Computed values

crystal & symmetry & case & functional & valence band maximum below the vacuum level [eV] \\
\hline
BiSbSeTe$_{2}$ & - & 2D form & GGA-PBEsol & 5.09 \\
ordered In$_{0.5}$Al$_{0.5}$As$_{0.25}$Sb$_{0.75}$ (11$\bar{2}$0) surface & P3m1, trigonal & t$_{film}$ = 11.0 Å & r²SCAN & 5.05 \\